Calculated properties

| compound | space group | system | functional | remark | result | measured |
|---|---|---|---|---|---|---|
| trigonal ZrNbS3Te | P3m1 | - | LDA | - | ΔEf -1.17 eV per atom | - |
| monoclinic Bi4Te4SeS | P2/m | - | HSE06 | - | theoretical E_gap 0.74 eV | - |
| CoSi | C2/m | - | PBEsol | doubtful: it relaxed to a cell whose proportions differ from the given one's by over 8% | average volume per atom 11.9 Å³ per atom | - |
| tetragonal lithium aluminum ditelluride (LiAlTe2) | I4/mcm | - | PBEsol | - | minimum optical phonon frequency ω_min at the Γ point (imaginary modes negative) -72.82 cm^-1 | - |
| orthorhombic ordered CdS0.5Te0.5 | Pmn2_1 | - | r2SCAN+rVV10 | - | ρ_calc 5.431 g/cm^3; ⟨dNN⟩ 2.605 Å; cell parameter a 4.374 Å; lattice parameter b 8.786 Å; cell parameter along the c axis 6.118 Å; average of the 3 shortest interatomic distances from the Cd site 2.637 Å | - |
| rhombohedral Cd5SSeTe3 | R3m | - | r²SCAN | - | theoretical lowest direct bandgap 0.587 eV | - |
| orthorhombic BiMoN3 | Cmcm | -3% (001) biaxial strain, out-of-plane dimension fixed | HSE06 | - | theoretical E_gap 0.97 eV | - |
| orthorhombic TiMoN2 | Amm2 | - | PBEsol | - | bulk modulus K 337 GPa | - |
| cubic ZrMnCoGe | F-43m | - | PET-OMat-S (machine-learned potential) | - | bulk modulus K 186 GPa | - |
| LaZn | Imma | - | SCAN+rVV10 | - | density of states within about 0.2 eV of the Fermi energy 0.821 states/eV per atom; avg. Fermi velocity vF 4.001 10⁵ m/s | - |
| hcp lutecium | - | - | HSE06 | - | density of states within about 0.2 eV of the Fermi energy 1.555 states/eV per atom; avg. Fermi velocity vF 3.161 10⁵ m/s | - |
| SnGeSi4 | I-4m2 | +3.6% shear strain between [110] and [001] | WC | doubtful: the gap is so narrow that the bands may be crossed or inverted | theoretical E_gap 0.12 eV | - |
| tetragonal diplatinum silicide (Pt2Si) | I4/mmm | uniaxial [001] strain of +2%, laterally clamped | HSE06 | - | minimum optical phonon frequency ω_min at the Γ point (imaginary modes negative) 125.8 cm^-1 | - |
| Ga2Se2Te | I41md | -3% biaxial strain in the (110) plane | HSE06 | without LO-TO splitting | highest phonon wavenumber at q = 0 (without LO–TO splitting) 292 cm^-1 | - |
| tetragonal In3TiRh4 | P4/mmm | - | PBEsol | - | average volume per atom 15.7 Å³ per atom | - |
| tetragonal silver indium ditelluride (AgInTe2) | I-42d | under biaxial strain of -2.4% in the (100) plane | evGW0@r2SCAN | - | theoretical E_gap 0.93 eV | unstrained AgInTe2 (I-42d): band gap 1.0 eV (approximate) |
| orthorhombic diphosphorus trisulfide (P2S3) | Pnma | - | mTASK | - | effective mass of electrons 0.49 m₀ | - |
| tetragonal SnAuAgIn | I-4m2 | - | r²SCAN | - | density of states within about 0.2 eV of the Fermi energy 0.357 states/eV per atom | - |
| tetragonal RhPdZnGe | P4mm | - | LDA | - | average volume per atom 13.6 Å³ per atom | - |
| monoclinic Sc2ZrPdPt2 | C2/c | - | r²SCAN | - | average bond length from Pt to its 9 closest atoms 2.890 Å; average bond length from Pd to its 9 closest atoms 2.847 Å | - |
| trigonal BaCaZn2Si2 | P-3m1 | at the lattice parameters of BaCaZn2Ge2 | HSEsol | - | minimum optical phonon frequency ω_min at the Γ point (imaginary modes negative) 85.03 cm^-1 | - |
| hexagonal InGaYP3 | P6_3mc | - | r2SCAN+rVV10 | - | hole conductivity effective mass (directional harmonic mean) 0.378 m₀ | - |
| orthorhombic SrPdPt2O6 | Cmmm | +4.5% (100) biaxial strain, out-of-plane dimension fixed | r²SCAN | - | density of states within about 0.2 eV of the Fermi energy 0.224 states/eV per atom; energy relative to the unstrained structure 59.37 meV/atom; average in-plane stress (tensile positive) 15.31 GPa | - |
| orthorhombic CoPt | Pmma | - | TM | not the ground state | net magnetic moment μ 0.00 Bohr magnetons per atom | CoPt (tetragonal, P4/mmm): saturation moment per atom 1.18 μB |
| trigonal CaLaAuCu | P3m1 | - | PET-OMat-S (machine-learned potential) | - | bulk modulus K 51 GPa | - |
| tetragonal CsRbMg2P2 | P4mm | - | r²SCAN | - | cell parameter a 4.501 Å; cell parameter along the c axis 8.310 Å; ρ_calc 3.244 g/cm^3; ⟨dNN⟩ 2.939 Å | - |
| InGaTe | P3m1 | +2% uniaxial strain along [0001] | HISS+SOC | - | average volume per atom 28.1 Å³ per atom | - |
| orthorhombic V6CN5 | Amm2 | at the lattice parameters of Ta6CN5 | r²SCAN | - | bulk resistivity at room temperature 49.3 μΩ-cm | - |
| monoclinic Mg2SnSiO6 | C2/m | - | PBEsol | - | direction-averaged optical dielectric constant 3.797; orientation-averaged phonon thermal conductivity at 300 K 5.483 W/(m·K); lattice thermal conductivity (κxx + κyy + κzz)/3 at 300 K with one isotope per element 5.514 W/(m·K); mean long-wavelength refractive index 1.948 | - |
| orthorhombic K2MgH3F | Immm | at 6 GPa | HSE06+BSE | - | lowest direct exciton binding energy 0.781 eV; lowest bright exciton energy 4.569 eV; refractive index at λ = 589 nm from the Bethe–Salpeter equation 1.880 | - |
| cubic Mg2GeS4 | Fd-3m | - | TASK | - | effective mass of electrons 0.22 m₀ | - |
| tetragonal magnesium selenate (MgSeO4) | I-4 | - | rev-vdW-DF2 | - | theoretical lowest direct bandgap 4.207 eV | - |